Computed values

| Crystal | Theory | Remark | Energy of the segregated solute minus that at its most stable site in bulk Rh [eV] |
|---|---|---|---|
| Cl diffusion along the Σ11 (113)[1-10] symmetric tilt grain boundary in fcc Rh | PBEsol | the same calculation in r2SCAN missed its lab check | -0.79 |